A Zn atom (bonded to 4 O at 1.87 to 2.09 Å) (the lower in coupling of 2 such) in amorphous Ga-Zn-O with Ga:Zn = 1:2 (defect-free, melt-quenched sample 3) was studied in DFT-r2SCAN (remark: such values missed their lab check; a learned potential made the glass; the sign means little, as η is near 1), where its electric quadrupole interaction constant C_Q(⁶⁷Zn) equals 20.9 MHz and its quadrupolar asymmetry equals 0.92. Within LAK on r²SCAN geometries, a Zn atom (bonded to 4 O; 3.96 Å from the defect) at an O vacancy (charge +2; the missing O was bonded to 2 In and 1 Zn; nearest metals In at 2.4 Å, In at 2.4 Å, Zn at 2.7 Å, Zn at 3.0 Å and Zn at 3.4 Å) in amorphous In-Zn-O with In:Zn = 1:3 (remark: such values missed their lab check; a learned potential made the glass) is found to have an electric quadrupole interaction constant C_Q(⁶⁷Zn) of -21.5 MHz. A Zn atom (bonded to 3 O and 1 H; to 4 O without the defect; 1.90 Å from the defect) at an O vacancy holding one H (charge +1; as H on metal; the missing O was bonded to 1 Ga and 2 Zn; nearest metals Ga at 1.7 Å, Zn at 2.0 Å, Zn at 2.2 Å, Zn at 2.9 Å and Zn at 3.8 Å) in amorphous Ga-Zn oxide (Ga:Zn = 1:1) was studied in DFT-r2SCAN (remark: such values missed their lab check; a learned potential made the glass), where its electric quadrupole interaction constant C_Q(⁶⁷Zn) equals -27.2 MHz and its quadrupolar asymmetry equals 0.53.